{"compound": "GaAlSb2", "space_group": "P3m1", "method": "GLLB-SC", "average electron effective mass [m0]": 0.12}
{"compound": "monoclinic In2Ag2SeTe3", "space_group": "C2", "method": "r2SCAN meta-GGA", "remark": "doubtful: it includes the strain energy of another functional's geometry", "enthalpy of formation [eV/atom]": -0.4}
{"compound": "WP2", "space_group": "C2/m", "method": "rev-vdW-DF2", "average DOS within approximately ±0.2 eV of the Fermi level [states/eV per atom]": 0.303}
{"compound": "orthorhombic VTaTi2S8", "space_group": "Cmm2", "system": "ε_biax = +0.5% in the (100) plane", "method": "DFT (PBEsol)", "maximum distance from V to its first-shell neighbors [Å]": 2.440, "(100) out-of-plane strain [%]": -0.156}